DFT results

* non-crystalline 62SiO₂-22ZrO₂-16CaO (mol%): r²SCAN+rVV10 (remark: a learned potential made the glass) ρ 2.998 g/cc, E-modulus 68.2 GPa, average cation coordination number 4.72, mean bond length ⟨d⟩ 1.908 Å, formation energy E_f -3.17 eV atom⁻¹